Simulation summary

Task: estimate the hybrid DFT (HSE06) result for the Va_N–Ga_Al pair in wurtzite aluminum nitride (No. 186) (charge +2, spin 1/2, about Cs symmetry, nucleus: N with 3 Al at 1.88 to 1.91 Å and 1 Ga at 1.90 Å, 1.9 Å from the atom with the most spin).
Answer: isotropic ¹⁴N hyperfine coupling a 5.58 MHz, axial ¹⁴N hyperfine coupling b (A∥ = a + 2b) 2.51 MHz, quadrupole coupling eQVzz/h of ¹⁴N 1.49 MHz, field-gradient asymmetry η 0.18, net spin on the atom (in its Voronoi cell) 0.046 electrons and net s spin on the atom (in its PAW sphere) 0.002 electrons